Calculated properties

Calculations on the etch step (*O)3Si(CH3) + HF(g) + H2O(g) → (*O)3SiF + CH4(g) + H2O(g) (HF replacing CH3, with H2O as the proton's relay) on α-cristobalite SiO2(101) with 4.9 Si-CH3 per nm² (1.63 nm² cell) with HSE06-D3(BJ)//r²SCAN+rVV10 (remark: r2SCAN+rVV10 missed its lab check on barriers) yield an activation barrier (from the adsorbed state) of 2.18 eV, a transition-state energy (relative to the separated reactants) of 1.32 eV and a reverse barrier (from the adsorbed products) of 3.22 eV.

Calculations on the etch step Br2(g) → Br (held as an anion, near the surface but with no covalent bond to it) + Br (on the site's own Ge and its neighbour Ge), with the surface's Ge-Ge (the named bond) parted (the first reaction of Br2 near the Ge-Ge chain bond of (*Ge)(*GeH)2GeBr) on (110) surface of germanium with one H atop every top-layer Ge atom (surface area of 1.36 nm² per cell) with rev-vdW-DF2//r²SCAN+rVV10 (remark: r2SCAN+rVV10 missed its lab check on barriers; a lower path may exist; another bond may react more easily) yield an activation barrier (from the adsorbed state) of 0.67 eV, a transition-state energy (relative to the separated reactants) of 0.27 eV, a reverse barrier of 0.07 eV and an overall barrier (largest rise from any state to a later one) of 0.67 eV.

With HSE06-D3(BJ)//r²SCAN+rVV10, we obtain for the reaction B(CH3)3(g) → B(CH3)2* + CH3* (dissociative adsorption) at two neighbouring top atoms (bare C and bare C) on otherwise H-passivated C(111) diamond surface (A = 0.88 nm² per surface cell) (remark: r2SCAN+rVV10 missed its lab check on barriers; a spin crossing wasn't calculated) an activation barrier (from the adsorbed state) of 0.39 eV, a reverse barrier of 2.46 eV and an overall barrier (largest rise from any state to a later one) of 0.39 eV.

Calculations on the etch step (*N)2(*NH)SiH + HF(g) + H2O(g) → (*N)(*NH)SiHF + *NH + H2O(g) (HF breaking the Si-N back bond (to *N), with H2O as the proton's relay) on β-Si3N4(0001) at 6.0 Si-H/nm² plus 6.0 NH/nm² (simulation cell of 1.50 nm²) with rev-vdW-DF2//r²SCAN+rVV10 (remark: r2SCAN+rVV10 missed its lab check on barriers) yield an activation barrier (from the adsorbed state) of 0.89 eV, a transition-state energy (relative to the separated reactants) of -0.03 eV and a reverse barrier (from the adsorbed products) of 0.16 eV.

With r²SCAN+rVV10, we obtain for the etch step Cl2(g) → Cl (on a further Si) + Cl (on its neighbour Si), with the surface's Si-Si and Si-Si parted, and Si-H formed (the first reaction of Cl2 near the Si-Si back bond of (*Si)3SiH) on Si(111), with one H on each top Si atom (1.15 nm² cell) (remark: this method missed its lab check on barriers; another bond may react more easily) an activation barrier (from the adsorbed state) of 0.56 eV, a transition-state energy (relative to the separated reactants) of 0.33 eV, a reverse barrier of 1.37 eV and an overall barrier (largest rise from any state to a later one) of 0.56 eV.

Calculations on the reaction GeCl3* + H* → GeCl2* + HCl(g) (elimination from an adsorbed fragment; the group's Cl leaves with the other site's H) at neighbouring atoms of two dimers in one row (Ge-GeCl3 and Ge-H) on otherwise H-covered Si(001)-2×1 (2.36 nm² cell) with RPBE//r²SCAN+rVV10 (remark: not checked against measurements; its electronic state is in doubt) yield an activation barrier of 1.86 eV.